Calculated properties

r²SCAN run on Na2Cu2CrTe4 [C2/m], (010) surface, 5.9 Å film finished: work function = 4.3 eV
optB88-vdW run on Cs2RuF2I4 [No. 139] finished: largest spin moment on one atom = 1.491 μB
r²SCAN run on Ti4AuSiN2 [No. 187], neutral Au interstitial (Au(i)), 32-site supercell finished: density of states within about 0.4 eV of the Fermi level = 0.501 states/eV per atom
GGA-PBEsol run on lanthanum yttrium nickel oxide La3YNi4O10 [No. 6] finished: computed band gap = 0.7 eV
r²SCAN run on TaNbSn intermetallic [No. 107], neutral Ta vacancy defect (Vac(Ta)), 27-site supercell finished: mean outward shift of the defect site's first shell of neighbours = -0.005 Å, largest shift of a host atom = 0.083 Å
HSE run on Hf2Au8Zn [C2/m], neutral Au-on-Hf antisite, 33-atom cell finished: density of states within about 0.4 eV of the Fermi level = 0.255 states/eV per atom
GGA-PBEsol run on Pt2Pd8Sn intermetallic [No. 12], (001) facet, 5.9 Å thick film finished: work function = 5.1 eV
HISS run on ZrSiP2 [No. 1], As substitutional on P (As(P)) (next to 1 Si), 1 of 14 replaced finished: density of states within about 0.4 eV of the Fermi level = 0.047 states/eV per atom
mTASK run on Rb2OsCl4Br2 [No. 139], (101) facet, 11.6 Å thick film finished: ionization energy = 5.0 eV
r²SCAN run on Sr3SbBr3 [Pm-3m], neutral Sr vacancy, 28-atom cell, from the pure elements finished: defect formation energy = 5.1 eV
HSE run on Ba2SeTe [Pmmn] finished: lattice constant a = 4.815 Å, lattice constant b = 6.868 Å, lattice constant c = 9.694 Å, density = 4.986 g/cm³, mean distance to the nearest neighbour = 3.352 Å, shortest distance between two atoms = 3.310 Å
GGA-PBEsol run on Ba4Ag2O [P21/m] finished: elastic Debye temperature = 121.7 K
r2SCAN+D3(BJ)-ATM run on strontium lanthanum indium nitride SrLa2InN [No. 123], neutral Sr vacancy defect (Vac(Sr)), 30-atom cell, chemical potentials of the pure elements finished: defect formation energy = 2.1 eV
r²SCAN run on Ta3W4 intermetallic [No. 139] finished: energy of formation = -0.1 eV/atom
r²SCAN run on Sc2S2Te [No. 71], (010) facet, 12.6 Å thick film finished: ionization energy = 5.6 eV
HSE run on zirconium niobium molybdenum nitride ZrNb2MoN4 [No. 156], (11-20) facet, 7.5 Å thick film finished: computed band gap = 0.0 eV
r²SCAN run on Ga3AlP2Sb2 [R3m], (11-20) surface, 8.2 Å film finished: electron affinity = 4.0 eV
r²SCAN run on MgLa2SiO6 [I4/m], (100) surface, 10.7 Å film finished: surface energy = 1.3 J/m2
rMS-RPBEl run on GeSeTe [No. 156], two-dimensional (2D) nanosheet, 1 layer thick (remark: doubtful) finished: work function = 5.0 eV
r2SCAN+D4 run on ordered Cd0.125Hg0.375Zn0.5S [No. 156], neutral Hg vacancy defect (Vac(Hg)) (site 1 of 3), 48-atom cell, chemical potentials of the pure elements (remark: doubtful: it includes the strain energy of another functional's geometry) finished: defect formation energy = 2.4 eV
PET-MAD-S 1.6 (machine-learned potential) run on Cu2SiSe3 [No. 44], (010) facet, 11.5 Å thick film finished: surface energy = 0.3 J/m2
LDA+U run on UNI [P4/nmm], sheet, 2 layers finished: ionization energy = 5.1 eV
HSE run on kesterite Cu2ZnGeTe4, Sn substitutional on Zn (Sn(Zn)), 1 of 4 replaced finished: computed widest gap near the Fermi level = 0.262 eV, computed gap between filled and empty levels = 0.000 eV
r²SCAN run on FePt4Ni3 intermetallic [No. 139] finished: lattice constant a = 3.840 Å, lattice constant c = 14.44 Å